Computed values

According to DFT (PBEsol), GaInNAs [R3m] (+3% uniaxial strain along [11-20], other dimensions held) has a mean distance to the nearest neighbour of 2.239 Å, a shortest distance from In to its first shell of neighbours of 2.173 Å and a longest distance from In to its first shell of neighbours of 2.173 Å.